Computed values

- InGaZnO₄ in the amorphous phase, O vacancy holding one H (charge 0; as H on metal; the missing O was bonded to 1 In, 1 Ga and 1 Zn; nearest metals Ga at 1.9 Å, Zn at 1.9 Å, In at 2.5 Å, Ga at 2.6 Å and In at 2.9 Å): HSE06 (remark: not checked against measurements; a learned potential made the glass; it may ionize in a larger cell) E_q − ½(E_(q−1) + E_(q+1)) (> 0: charge state q never stable) 0.68 eV